Calculated properties

With DFT-r2SCAN, we obtain for tetragonal Ti2CuAu [P4mm, #99] a nearest neighbours (Ti–Cu) of 2.63 Å, a nearest neighbours (Cu–Au) of 2.72 Å and a nearest neighbours (Ti–Au) of 2.73 Å.

With DFT-r2SCAN, we obtain for monoclinic Ca8Mg2Au [C2/m, #12] a nearest neighbours (Ca–Au) of 2.93 Å and a nearest neighbours (Ca–Mg) of 3.37 Å.

With DFT-r2SCAN, we obtain for orthorhombic Rh2PtSb [Immm, #71] a nearest neighbours (Rh–Sb) of 2.68 Å and a nearest neighbours (Rh–Pt) of 2.76 Å.

With r2SCAN+U, we obtain for rhombohedral Bi2NiTiO6 [R3, #146] a nearest neighbours (Ti–O) of 1.89 Å, a nearest neighbours (Ni–O) of 2.04 Å and a nearest neighbours (Bi–O) of 2.25 Å.

Calculations on orthorhombic Ni14PdCu [Amm2, #38] with DFT-r2SCAN yield a nearest neighbours (Ni–Ni) of 2.44 Å, a nearest neighbours (Ni–Cu) of 2.48 Å and a nearest neighbours (Ni–Pd) of 2.49 Å.

Calculations on triclinic LiV(SO4)2 [P1, #1] with r2SCAN+U yield a nearest neighbours (S–O) of 1.43 Å, a nearest neighbours (Li–O) of 1.90 Å and a nearest neighbours (V–O) of 1.94 Å.

Calculations on trigonal CaFePoO6 [P-31c, #163] with r2SCAN+U yield a nearest neighbours (Fe–O) of 1.95 Å, a nearest neighbours (Po–O) of 2.05 Å and a nearest neighbours (Ca–O) of 2.40 Å.

With DFT-r2SCAN, we obtain for monoclinic Rb3CdF6 [P2_1/c, #14] a nearest neighbours (Cd–F) of 2.13 Å and a nearest neighbours (Rb–F) of 2.68 Å.

Calculations on hexagonal Ta2Co3Ru [P6_3/mmc, #194] with DFT-r2SCAN yield a nearest neighbours (Co–Co) of 2.32 Å, a nearest neighbours (Co–Ru) of 2.47 Å and a nearest neighbours (Ta–Co) of 2.79 Å.

Calculations on orthorhombic YRh6Ga5 [Cmmm, #65] with DFT-r2SCAN yield a nearest neighbours (Rh–Ga) of 2.56 Å and a nearest neighbours (Y–Rh) of 2.75 Å.

With DFT-r2SCAN, we obtain for La2RhGa12 [P4/nbm] a nearest neighbours (Ga–Ga) of 2.46 Å, a nearest neighbours (Rh–Ga) of 2.53 Å and a nearest neighbours (La–Ga) of 3.19 Å.

With DFT-r2SCAN, we obtain for orthorhombic Ni14RuCu [Amm2, #38] a nearest neighbours (Ni–Ni) of 2.46 Å, a nearest neighbours (Ni–Cu) of 2.47 Å and a nearest neighbours (Ni–Ru) of 2.48 Å.

Calculations on cubic NiCuZnAl [F-43m, #216] with DFT-r2SCAN yield a nearest neighbours (Cu–Zn) of 2.51 Å, a nearest neighbours (Ni–Al) of 2.51 Å and a nearest neighbours (Ni–Zn) of 2.51 Å.

Calculations on tetragonal Ba2Mg4AgIn3 [P-4m2, #115] with DFT-r2SCAN yield a nearest neighbours (Mg–Ag) of 2.85 Å, a nearest neighbours (Mg–In) of 2.85 Å and a nearest neighbours (Ba–In) of 3.79 Å.

Calculations on CaGaTeO5 [C2/c] with DFT-r2SCAN yield a nearest neighbours (Ga–O) of 1.84 Å, a nearest neighbours (Te–O) of 2.00 Å and a nearest neighbours (Ca–O) of 2.38 Å.

Calculations on hexagonal Sc2Pt [P-62m, #189] with DFT-r2SCAN yield a nearest neighbours (Sc–Pt) of 2.60 Å.

Calculations on tetragonal SrFeF4 [I4/mcm, #140] with r2SCAN+U yield a nearest neighbours (Fe–F) of 1.98 Å and a nearest neighbours (Sr–F) of 2.50 Å.

Calculations on triclinic C12H12Ho2N2O16 [P-1, #2] with r2SCAN+rVV10 yield a nearest neighbours (H–O) of 0.97 Å, a nearest neighbours (H–C) of 1.09 Å, a nearest neighbours (C–O) of 1.25 Å, a nearest neighbours (N–C) of 1.33 Å and a nearest neighbours (Ho–O) of 2.23 Å.

Calculations on tetragonal VPd15Zn4 [P4/mmm, #123] with DFT-r2SCAN yield a nearest neighbours (Pd–Pd) of 2.71 Å, a nearest neighbours (V–Pd) of 2.71 Å and a nearest neighbours (Pd–Zn) of 2.72 Å.

Calculations on monoclinic FeNi [C2/m, #12] with DFT-r2SCAN yield a nearest neighbours (Fe–Fe) of 2.46 Å and a nearest neighbours (Fe–Ni) of 2.49 Å.

Calculations on monoclinic Ta2PdSe2S4 [C2/m, #12] with r2SCAN+rVV10 yield a nearest neighbours (Pd–S) of 2.34 Å, a nearest neighbours (Pd–Se) of 2.46 Å and a nearest neighbours (Ta–S) of 2.48 Å.

Calculations on tetragonal SrAm2Se4 [I-42d, #122] with r2SCAN+rVV10 yield a nearest neighbours (Am–Se) of 2.93 Å and a nearest neighbours (Sr–Se) of 3.06 Å.

With r2SCAN+U, we obtain for monoclinic UPuO5 [C2/c, #15] a nearest neighbours (U–O) of 1.87 Å and a nearest neighbours (Pu–O) of 2.14 Å.

With r2SCAN+U, we obtain for tetragonal BiMn(AsO4)2 [I-4m2, #119] a nearest neighbours (As–O) of 1.69 Å, a nearest neighbours (Mn–O) of 2.24 Å and a nearest neighbours (Bi–O) of 2.28 Å.